First-principles data

CdHg2SeTe2 (P3m1), +5.4% shear strain between [1-100] and [11-20] | DFT-r2SCAN | elastic strain energy: 4.491 meV/atom | shear stress σ_s: 0.845 GPa
Nb3TaCN3 (Pmm2), uniaxial strain ∥ [001]: -1% | PET-OMAD-S (machine-learned potential) | elastic strain energy: 1.528 meV/atom | uniaxial stress σ (positive in tension): -4.598 GPa
Co6WTa (P-6m2), uniaxial strain ∥ [11-20]: -1.2% | EAM (force field) | elastic strain energy: -2.154 meV/atom | uniaxial stress σ (positive in tension): 3.358 GPa
Zn2CdMg3O6 (Cm), (001) plane strained biaxially by +1.2% | PBEsol+U (remark: doubtful: it includes the strain energy of another functional's geometry) | elastic strain energy: 3.729 meV/atom
Fe2Mn (P-3m1), (0001) plane strained biaxially by -1.5% | MACE-MPA-0 (machine-learned potential) | elastic strain energy: 5.208 meV/atom | mean biaxial stress (tension positive): -5.194 GPa
Pb3Ti2SnO9 (Pm), -0.8% uniaxial strain along [010] | DFT-PBE | elastic strain energy: 0.314 meV/atom | uniaxial stress σ (positive in tension): -0.869 GPa
BaSr2O3 (P-3m1), -3% uniaxial strain along [0001] | rigid-ion Morse (force field) | elastic strain energy: 3.177 meV/atom | uniaxial stress σ (positive in tension): -1.780 GPa
ZrTiH2 (Pmmm), -1% biaxial strain in the (010) plane | PET-OMAD-S (machine-learned potential) | elastic strain energy: 0.890 meV/atom | mean biaxial stress (tension positive): -1.159 GPa
CLYC (YLiCs2Cl6), (110) plane strained biaxially by +0.5% | DFT-PBE | elastic strain energy: 0.123 meV/atom | mean biaxial stress (tension positive): 0.182 GPa
cubic perovskite TiBaO3, uniaxial strain ∥ [110]: -2.4% | PET-OMat-S (machine-learned potential) | elastic strain energy: 6.519 meV/atom | uniaxial stress σ (positive in tension): -6.734 GPa
Fe17Sc2C3 (R-3m), uniaxial strain ∥ [0001]: +2.4% | DFT-PBEsol (remark: doubtful) | elastic strain energy: 5.221 meV/atom
ZrSiC2 (R3m), uniaxial strain ∥ [0001]: +2.25% | DFT-r2SCAN | elastic strain energy: 6.673 meV/atom | uniaxial stress σ (positive in tension): 7.093 GPa
rock-salt NaF (Fm-3m), +1% biaxial strain in the (001) plane | DFT-PBE | elastic strain energy: 0.763 meV/atom | mean biaxial stress (tension positive): 0.953 GPa
Zn2MgO3 (Cmc21), (001) plane strained biaxially by +3% | DFT-PBE | elastic strain energy: 12.98 meV/atom | mean biaxial stress (tension positive): 5.435 GPa
HfLi5P3 (C2/c), (001) plane strained biaxially by -1.6% | CHGNet 0.3.0+D3(BJ) (machine-learned potential) | elastic strain energy: 1.813 meV/atom | mean biaxial stress (tension positive): -1.079 GPa
wurtzite GaSb (P63mc), (0001) plane strained biaxially by +2.4% | PET-MAD-S 1.6+D3(BJ) (machine-learned potential) | elastic strain energy: 12.08 meV/atom | mean biaxial stress (tension positive): 2.723 GPa
Ge2SiN4 (P21/m), +0.75% biaxial strain in the (001) plane | DFT-PBEsol | elastic strain energy: 1.459 meV/atom | mean biaxial stress (tension positive): 2.814 GPa
2H-WSe2, (0001) plane strained biaxially by -2.4% | GFN1-xTB (tight binding) | elastic strain energy: 14.35 meV/atom | mean biaxial stress (tension positive): -5.294 GPa
MgI2 (R-3m), (0001) plane strained biaxially by -0.8% | SevenNet-l3i5+D3(BJ) (machine-learned potential) | elastic strain energy: 0.786 meV/atom | mean biaxial stress (tension positive): -0.473 GPa
Ti2SrBaO6 (Cm), (001) plane strained biaxially by +4.5% | DFT-r2SCAN | elastic strain energy: 21.04 meV/atom | mean biaxial stress (tension positive): 5.482 GPa
AlGa3In2N6 (Cm), (001) plane strained biaxially by +3% | SevenNet-l3i5 (machine-learned potential) | elastic strain energy: 18.24 meV/atom | mean biaxial stress (tension positive): 7.309 GPa
AlCl3 (C2/m), (001) plane strained biaxially by +1.5% | PBE+D3 | elastic strain energy: 2.986 meV/atom | mean biaxial stress (tension positive): 1.339 GPa
GaInSc2O6 (R3), (11-20) plane strained biaxially by +2% | MACE-MPA-0 (machine-learned potential) | elastic strain energy: 7.249 meV/atom | mean biaxial stress (tension positive): 4.778 GPa
GaSe, sheet, +2.25% biaxial strain in its plane | PET-OMat-S (machine-learned potential) | elastic strain energy: 8.072 meV/atom | average in-plane stress σ_2D (+ tensile, − compressive): 1.711 N/m
Cs6OCl4 (R-3c), +2% biaxial strain in (0001), no Poisson relaxation | MACE-MPA-0 (machine-learned potential) | elastic strain energy: 2.773 meV/atom | mean biaxial stress (tension positive): 0.525 GPa
ReW3 (Pm-3n), (001) plane strained biaxially by -1.5% | EAM (force field) | elastic strain energy: 6.348 meV/atom | mean biaxial stress (tension positive): -4.392 GPa
hexagonal-diamond Ge (P63/mmc), -2.4% biaxial strain in the (10-10) plane, other dimensions held | DFT-PBEsol | elastic strain energy: 14.78 meV/atom | mean biaxial stress (tension positive): -4.597 GPa
Y2GeSnO7 (Cm), (010) plane strained biaxially by -2.25% | optB88-vdW (remark: doubtful: it includes the strain energy of another functional's geometry) | elastic strain energy: 6.797 meV/atom
ordered PbS0.5Se0.5 (R-3m), -1.5% strain along the [1-100] axis, no transverse cell relaxation | DFT (LDA) | elastic strain energy: 2.117 meV/atom | uniaxial stress σ (positive in tension): -1.627 GPa
rutile TiO2 (P42/mnm), -2% biaxial strain in the (001) plane | GFN1-xTB (tight binding) | elastic strain energy: 6.008 meV/atom | mean biaxial stress (tension positive): -5.429 GPa
Al2YScN4 (P2/m), (010) plane strained biaxially by -4.5% | DFT-PBEsol | elastic strain energy: 68.18 meV/atom | mean biaxial stress (tension positive): -24.22 GPa
SiSn (F-43m), -1% uniaxial strain along [111] | DFT-PBE | elastic strain energy: 0.960 meV/atom | uniaxial stress σ (positive in tension): -1.094 GPa